First-principles data

compound & space group & method & DOS at EF [states/eV per atom] \\
\hline
VTaTiC3 & P3m1 & PBE & 0.327 \\